{"formula": "HfTiO4 (hafnium titanium oxide)", "sg": "I-4m2", "xc": "DFT (PBEsol)", "lattice constant a [Å]": 3.878, "lattice constant c [Å]": 10.03, "density [g/cm³]": 6.396, "mean distance to the nearest neighbour [Å]": 1.978, "shortest distance from O to its first shell of neighbours [Å]": 1.968, "longest distance from O to its first shell of neighbours [Å]": 2.133, "experimental value": "HfTiO4 (Pbcn): density = 7.21 g/cm³"}